When ordered Hf₀.₇₅Ti₀.₂₅P (P3m1) (pressure: 2.5 GPa) is calculated with MACE-MPA-0 (machine-learned potential), the cell volume per atom is 16.9 Å³/atom.
When IrPdCuGa (F-43m) (pressure: 10 GPa) is calculated with r²SCAN, the cell volume per atom is 12.9 Å³/atom.
We ran r²SCAN on LuGeNO₂ (Imma) and found that its cell volume per atom is 10.6 Å³/atom.
When Sr₄ZnTl (P4/mmm) is calculated with MACE-MPA-0 (machine-learned potential), the C44 is 13.52 GPa, the Poisson's ratio (Voigt–Reuss–Hill average) is 0.243, the longitudinal wave speed cL in a polycrystal is 2.947 km/s, the S-wave velocity of the polycrystalline material is 1.716 km/s and the Debye characteristic temperature from elastic data is 166.5 K.
When CsNaSn2Cl6 (R3) is calculated with r²SCAN, the cell volume per atom is 33.3 Å³/atom.
When In4TeSe2S (Cm) (-4.5% biaxial strain in the (100) plane) is calculated with rVV10 (remark: without LO-TO splitting), the highest phonon wavenumber at q = 0 (without LO–TO splitting) is 268 cm-1.
We ran LDA on WMo (Cmme) and found that its mean density of states in a window of roughly ±0.2 eV centred on EF is 0.570 states/eV per atom and its ⟨vF⟩ is 7.106 10⁵ m/s.
When B₅P₂As₂Sb (Imm2) is calculated with PBEsol, the bulk modulus K is 141 GPa.